Calculated properties

antiperovskite Y₃SnC, cell and coordinates from the r²SCAN meta-GGA
functional: r2SCAN + Boltzmann transport with a constant mean free path
remark: this method missed its lab check
ordinary Hall effect (OHE) coefficient at 295 K (weak field, negative for electrons): -6.89 ×10⁻¹⁰ m³/C